Simulation summary

We ran r²SCAN+rVV10//rev-vdW-DF2 on the surface reaction SiF2_ads → SiF_ads + F_ads on Mo(110) with 10.7 × 10¹⁴ cm⁻² of preadsorbed O (periodic surface cell of 1.12 square nanometres) (remark: the same calculation in rev-vdW-DF2 missed its lab check on clean surfaces' barriers; the layer has a lower arrangement that the search missed; the layer rearranges into a higher form than its reference, and a lower one may exist) and found that its reverse activation barrier from the separately adsorbed products is 1.25 eV and its energy of the transition state less that on the clean surface, both relative to the gas is 1.16 eV.

When HCOOH* dissociation to COOH* + H* on CH2CHCH2/Rh(111) with 3.0 CH2CHCH2 species/nm² (periodic surface cell of 1.01 square nanometres) is calculated with RPBE//rev-vdW-DF2, the reverse activation barrier from the separately adsorbed products is 1.06 eV.

When CHCHCHC* → CHCHC* + CH* on Ru(0001) precovered with 11.8 O atoms/nm² (periodic surface cell of 1.02 square nanometres) is calculated with r²SCAN+rVV10//rev-vdW-DF2 (remark: the same calculation in rev-vdW-DF2 missed its lab check on clean surfaces' barriers; the layer rearranges into a higher form than its reference, and a lower one may exist), the reverse activation barrier from the separately adsorbed products is 0.92 eV.